DFT results

compound & symmetry & system & theory & remark & change in the work function from the clean surface's [eV] \\
\hline
Cu & Fm-3m & solute Bi on the (100) surface, unreconstructed, with the step along [011], on the vicinal (9 -1 1) surface with terraces 11.4 Å wide, one Bi per 7.6 Å of step, with Bi attached to the step as an adatom & DFT (PBEsol) & converged only to about 0.04 eV & -0.14 \\